Calculated properties

Ti2Ag (space group I4/mmm), -1% uniaxial strain along [100] by DFT-LDA → density of states within about 0.2 eV of the Fermi energy 0.821 states/eV per atom, ⟨v$_F$⟩ 3.154 10⁵ m/s, E(ε) − E(0) 0.731 meV atom⁻¹, uniaxial stress (tension positive) -1.216 GPa
ZrTi$_2$Te$_6$ (space group P-31m) by rVV10 → density of states within about 0.2 eV of the Fermi energy 0.494 states/eV per atom, Hill-averaged shear modulus G$_H$ 18.85 GPa, Young's modulus (Voigt–Reuss–Hill average) 47.46 GPa, elastic stiffness constant C$_{11}$ 72.04 GPa, elastic stiffness constant C$_{12}$ 20.56 GPa, elastic stiffness constant C$_{13}$ 17.66 GPa